Simulation summary

Formula; Symmetry; Functional; Remark; Energy of mixing from MgK2ZnF6 and MgK2ZnH6 in the Fm-3m structure [meV/atom]
ordered Mg0.5Zn0.5KH2F; I4/mmm; PET-MAD-S 1.6 (machine-learned potential); doubtful: the cell and its end members may not have kept one structure; -19.72
ordered Mg0.5Zn0.5KHF2; I4/mmm; RPA@r2SCAN; doubtful: the cell and its end members may not have kept one structure; -31.49